Computed values

[PBE+U] NiCrTi2O6 [R3, no. 146]: highest spin moment of any atom = 3.290 Bohr magnetons
[GLLB-SC] SiPCl [P1, no. 1], +0.8% [001] uniaxial strain: hole effective mass (harmonic mean over directions) = 0.522 mₑ
[DFT-PBEsol] WAlN2 [P-3m1, no. 164]: electronic density of states near the Fermi level (within about 0.2 eV) = 0.233 states/eV per atom, average vF = 7.318 10⁵ m/s
[rigid-ion Morse (force field)] Sn2CaBaO6 [Amm2, no. 38]: bulk elastic modulus = 141 GPa
[SCAN] PtNiGeSi [Pm], at 5 GPa: average volume per atom = 13.5 Å3/atom
[mBJ] GaAlIn2Te6 [P1, no. 1]: theoretical Eg (direct) = 1.147 eV
[DFT (LDA)] SnZnO2 [P4/nmm, no. 129]: wavenumber of the lowest-lying optical phonon at the Brillouin zone centre (negative if imaginary) = -120.0 cm^-1
[PBE+D3(BJ)] Re2Pt2S7Se [P3m1, no. 156]: formation energy = -0.10 eV atom⁻¹